r²SCAN+rVV10 run on (111) facet of CaF2, reaction Ca* + 2 F* + 2 SiH4(g) → Ca vacancy + CaH2(g) + 2 SiH3F(g) at a top Ca atom (originally bonded to 7 F), surface unit cell of 1.52 nm² (remark: this method missed its lab check on which materials etch) finished: ΔE_rxn per atom removed (overall reaction) = 8.92 eV
HISS run on 4H-SiC, Al_Si–Va_Si complex, hk configuration on Si sites, total magnetic moment 3 μ_B for q = -2 and 2 μ_B for q = -3 (remark: the spin is unsure; the pair isn't bound at some charges; from an extrapolated curve; such barriers missed their lab check, and real ones can be far lower) finished: classical electron-capture energy barrier from the crossing of the configuration-coordinate curves, initial charge -2 = 0.02 eV
HSE06 run on Si2N2O (Cmc21), C on N's site next to C on N's site, in its lowest form at each charge (remark: the supercell may bias an open shell's anisotropy; not checked against measurements) finished: shift of the defect formation energy on -1.5% hydrostatic volume change, q = -1, Fermi level pinned at the valence band maximum = 157 meV, shift of the defect formation energy on +1.5% hydrostatic volume change, q = -1, Fermi level pinned at the valence band maximum = -161 meV, formation energy at -2% (001) biaxial strain relative to the unstrained crystal, charge state -1, Fermi level at the valence band maximum = 254 meV, formation energy at +2% (001) biaxial strain relative to the unstrained crystal, charge state -1, Fermi level at the valence band maximum = -292 meV, formation energy change ΔE_form at the VBM for defect charge -1 (uniaxial stress ∥ [100], -1% strain) = 51 meV, formation energy change ΔE_form at the VBM for defect charge -1 (uniaxial stress ∥ [100], +1% strain) = -59 meV
HISS run on interstitial O near the interface of Al2O3 on cation-terminated In0.5Ga0.5As(001), 3.0 Å into the In0.5Ga0.5As from interface 2, the lower cation-terminated (001) face of In0.5Ga0.5As against Al2O3, bonded to 1 As + 1 Ga at charge 0, bonded to 2 Al + 1 Ga at charge -2 (remark: one site in one model; shallow levels aren't counted) finished: defect charge q stable over the whole In0.5Ga0.5As bandgap = 0.00 e
rev-vdW-DF2 run on bare Ni(111) substrate, ordered monolayer of the alkyne C8H6 (R-C≡CH → RCC* + ½ H2, R = phenyl), 4.81 × 10¹⁴ molecules/cm², 2 per cell finished: number of adsorbate–surface bonds averaged over the molecules = 5.5 per molecule, average distance from the adsorbate's C to the surface Ni atoms it is bonded to = 1.97 Å
LAK on r²SCAN geometries run on a-InGaZnO4, In atom (neighbours O at 2.02, 2.07, 2.22 and 2.22 Å; H at 1.74 Å; nearest metal Ga at 3.00 Å; 1.74 Å from the defect) at an O vacancy holding one H (charge -1; as H on metal; the missing O was bonded to 3 In; nearest metals In at 1.7 Å, In at 1.8 Å, In at 2.2 Å, Zn at 3.1 Å and In at 3.2 Å) (remark: such values missed their lab check, which had only other elements; a learned potential made the glass; it may ionize in a larger cell; metals trap two of the electrons, and in HSE06 such forms are almost never as stable as charge +1) finished: indium-115 quadrupolar coupling C_Q = -291 MHz, asymmetry parameter of the nuclear quadrupole interaction = 0.72
PBEsol ΔSCF on r²SCAN+rVV10 geometries run on OH-terminated m-ZrO2(001) (7.5 bridging OH nm⁻²), C atom (in C9H17N2Zr; bonded to H, 2 C and Zr; one of 5 alike) of the adsorbed product of the step O-H* + ZrCp(NMe2)3 → O-Zr(C5H5)(NMe2)2* + HNMe2, θ = 0.93 nm⁻² (remark: not checked against measurements; the product may have lower forms) finished: carbon 1s core-level binding-energy shift relative to carbon bonded to H, 2 carbon and Zr in gaseous cyclopentadienyltris(dimethylamino)zirconium = -0.35 eV
r²SCAN molecular dynamics run on AlF3, recoiling Al atom, α-AlF3 structure, bonded to 6 F, 176-atom supercell at 0 K, recoil about 3° from [10-10] and 40° from the nearest bond direction, passing 1.1 Å from the F atom 1.4 Å ahead finished: peak displacement of the struck atom (11.9 eV recoil) = 1.37 Å, peak displacement of the struck atom (14.3 eV recoil) = 1.93 Å, peak displacement of the struck atom (17.2 eV recoil) = 2.46 Å, peak displacement of the struck atom (20.6 eV recoil) = 2.72 Å, peak displacement of the struck atom (24.8 eV recoil) = 3.23 Å, peak displacement of the struck atom (29.7 eV recoil) = 3.76 Å
HSE06 + one-dimensional multiphonon theory run on β-Ga2O3 (C2/m), S on O's site next to a vacancy of O, on the O site with 3 Ga neighbours at a mean 1.91 Å and the O site with 3 Ga neighbours at a mean 1.91 Å, net spin 1 μB at charge +1 and 0 μB at charge 0, in a metastable form at charge 0 (remark: one charge is never the lowest (negative U); the host also self-traps holes; such values missed their lab check badly, and real capture can be far faster) finished: direct NMP hole capture cross section, 300 K, charge state 0 = 2e-19 cm², direct NMP hole capture cross section, 150 K, charge state 0 = 3.6e-20 cm², direct NMP hole capture cross section, 450 K, charge state 0 = 9.7e-19 cm², nonradiative hole capture coefficient at room temperature, direct multiphonon emission, for a centre initially in charge state 0 = 1.2e-12 cm³/s, Ea of the hole-capture cross-section σp(T) around 300 K (initial charge state q = 0) = 0.09 eV
r²SCAN+rVV10 run on 2H-MoSe2, Fe_i (remark: a lower state may be missing) finished: m_loc(Fe), q = 0, PAW-sphere projection = 2.10 Bohr magnetons, m_loc(Fe), q = -1, PAW-sphere projection = 1.96 Bohr magnetons
RPBE run on Ti5Si3 (P63/mcm), Mn5Si3-type structure, in tension along [0001], other stresses relaxed (remark: past the first instability in r2SCAN) finished: true tensile stress at 10% strain = 17.3 GPa, true tensile stress at 12.5% strain = 19.6 GPa, true tensile stress at 15% strain = 21.2 GPa, true tensile stress at 17.5% strain = 22.2 GPa, true tensile stress at 20% strain = 22.7 GPa, true tensile stress at 22.5% strain = 22.8 GPa
optB88-vdW//rev-vdW-DF2 run on cyclo[CCCH2CH2CHCHCH2CH2]* + * → cyclo[CCCH2CH2CCHCH2CH2]* + H* over Ir(100) (remark: not checked against measurements) finished: energy of reaction with all species adsorbed separately = -0.42 eV